Q: What does DFT-r2SCAN give for a (021) slab of TaMnAl (space group Cmcm)?
A: The surface energy per unit area is 2.50 J/m².

Task: estimate the r²SCAN+rVV10 result for the (110) surface of CdIn2GeAs4 (space group I-42m).
Answer: surface energy per unit area 0.70 J/m²

Task: estimate the DFT-r2SCAN result for a (010) slab of Mn2Co3Si (space group Cmmm).
Answer: surface energy per unit area 2.05 J/m²

Task: estimate the DFT-r2SCAN result for a (001) slab of Pb2Tc3O8 (space group P2/m).
Answer: surface energy per unit area 0.95 J/m²

Task: estimate the DFT-r2SCAN result for a (001) slab of Mn3CoPd2 (space group P4/mmm).
Answer: surface energy per unit area 1.80 J/m²

Q: What does DFT-r2SCAN give for the (010) surface of V2O5 (space group Imm2)?
A: The surface energy per unit area is 0.33 J/m².

Task: estimate the DFT-r2SCAN result for the (102) surface of Ag2SeO3 (space group P21/c).
Answer: surface energy per unit area 0.38 J/m²

Task: estimate the DFT-r2SCAN result for the (311) surface of SrTa2H6 (space group Fd-3m).
Answer: surface energy per unit area 1.04 J/m²